Calculated properties

* the reaction SiHF3* → SiF3* + H* on Mo(111): RPBE//rev-vdW-DF2 (remark: not checked against measurements) ΔE of reaction with adsorbates at infinite separation -1.55 eV
* hydroxylated α-cristobalite SiO$_2$(101) (single silanols, 4.9 OH/nm²), N atom (in C8H23HfN4; bonded to N, 2 C and Hf) of the adsorbed product of the step O-Hf(NEtMe)3* + Me2NNH2 → O-Hf(NEtMe)2(NHNMe2)* + HNEtMe (earlier: Hf(NEtMe)4 binds at O-H and loses NEtMe as HNEtMe), surface concentration Γ = 0.61 nm⁻²: HSE06 ΔSCF on r2SCAN+rVV10 geometries (remark: not checked against measurements; the product may have lower forms) core-level N 1s binding-energy shift (relative to N bonded to N and 2 C in gaseous Me2NNH2) 0.26 eV